First-principles data

formula  case  method  remark  result
bare W(110)  surface W atom (bonded to 10 W, and to Ga of the adsorbate; level with the adsorbate-free surface's top heavy atom) beside intact adsorbed GaMe3, coverage 0.88 per nm²  PBEsol ΔSCF on r2SCAN+rVV10 geometries  its lab check passed, but had no case like this; at best metastable, as a reacted form is lower  W 4f7/2 binding energy (referenced to the Fermi level, calibrated to one measured line) 31.11 eV; ΔE_B(W 4f7/2) relative to the substrate line -0.28 eV
aminated (001) surface of monoclinic HfO₂ with 3.8 bridging NH₂ and 3.8 bridging OH groups per nm²  W atom (in F5W; bonded to 5 F, and to N and O of the surface) of reacted WF6 (split into F5H2NW (with NH2 from the slab, on Hf and O) and F (on Hf)), at a coverage of 0.95/nm²  PBEsol ΔSCF on r2SCAN+rVV10 geometries  its lab check passed, but had no case like this; the surface is metastable, as it has a lower form; its calibration, in a metal, may not carry over; other products may be lower; less sure, as electrons probably drifted into a level that the hole pulls down; functionals disagree widely; less sure for a transition metal in a compound  W 4f7/2 BE (vs. E_vac of the adsorbate-free surface, one-point calibration to experiment) 40.80 eV